Computed values

Sc2O3 (space group R-3c) was studied in r2SCAN+rVV10, where its ΔE (vs. Pna21 phase) equals -64.42 meV/atom. α-cristobalite SiO2 (space group P41212) was studied in MS2 (remark: doubtful: it includes the strain energy of another functional's geometry), where its ΔE (vs. Pna21 phase) equals 1.75 meV/atom. Within PBE+D3(BJ), HgI2-type ZnCl2 is found to have a ΔE (vs. Pna21 phase) of -4.52 meV/atom. Within GGA-PBE, Al2O3 (space group R-3) is found to have a ΔE (vs. Pna21 phase) of 48.61 meV/atom. Within r²SCAN, MgSiN2 (space group R-3m) (remark: doubtful: it includes the strain energy of another functional's geometry) is found to have a ΔE (vs. Pna21 phase) of 292.7 meV/atom.